Within PBEsol, the band of the O-H stretch of weakly hydrogen-bonded OH bonded to Si (the lower in wavenumber of 2 such; one mode per cell) at the reacting site after the step O-SiMe3* + MoO2Cl2 → O-MoO2Cl* + SiMe3Cl (earlier: SiMe3(NMe2) binds at O-H and loses NMe2 as HNMe2) on α-cristobalite SiO2(101) with 4.9 single silanols per nm² (1.6 nm² cell) (remark: the product may have lower forms) is found to have a mean length of the stretching bonds of 0.978 Å.